Simulation summary

product complex of the gas-phase reaction Ti(N(CH3)2)4 + cyclo[NHSiH2NHSiH2] → Ti(cyclo[NSiH2NHSiH2])(N(CH3)2)3 + HN(CH3)2, singlet; second reactant: a molecular model of a silazane ring of two Si; surface modeled: silicon nitride; ωB97X-D3(BJ); Ti–Si distance for the extra bond between the two reactants 2.84 angstrom; Mayer bond order of the additional Ti–Si bond between the two reactants 0.15; N–Si distance for the extra bond between the two reactants 2.03 angstrom; Mayer bond order of the additional N–Si bond between the two reactants 0.51; Hirshfeld charge of the first reactant fragment 0.37 e
gaseous Ti(SiH3)(OMe)3⁺, doublet, rearranged, cation of: trimethoxo(silyl)titanium; ωB97X-D3(BJ); interatomic distance d(Ti-Si) 3.335 angstrom; d_min(Ti–O) 1.755 angstrom